compound, functional, effective work function φ_eff [eV]
WC/HfO2 (2.8 nm)/SiO2 (0.4 nm), PBEsol interface line-up with HSE06 oxide band edges, 4.17
"TiN-gated HfO2/SiO2 stack (t_HfO2 = 2.9 nm, t_SiO2 = 0.4 nm, Al ×1 and Y ×1 in cap plane, Pt ×1 and Ru ×1 in contact plane)", PBEsol interface line-up with HSE06 oxide band edges, 4.72